Calculated properties

crystal  symmetry  system  method  remark  magnetic moment per atom [μB/atom]
HfVN2  P4/mmm  -  r²SCAN  doubtful  0.54
LuVHg  Fmm2  -3% biaxial strain in (010), no Poisson relaxation  vdW-DF-cx  -  0.00
Li4Co3NiO8  R-3m  -  PBE+U  -  0.06
Fe4Co3Ni  P4/mmm  [100], [001] shear strain component = +1.12%  LDA  -  2.06
FePtPdNi  Pmmm  -  optB86b-vdW  -  1.15
InCr3O4Cl4  -  two-dimensional crystal, biaxial strain ε_∥ = -0.75%  PBE  -  0.75
MnRhHg2  Fm-3m  pressure: 3 GPa  r²SCAN  -  1.05
VAl3N  Pm-3m  cell parameters taken from VFe3N  PBE  doubtful  0.15
LiCo2Tl  P63/mmc  -  PBE  -  0.67
CaCoSO  Cmcm  -  PBE  -  0.67
Fe2CoAu  P4/mmm  -4.5% biaxial strain in the (110) plane, other dimensions held  PBE  -  1.74
KCrF3  I4/mcm  -  PBE  -  0.80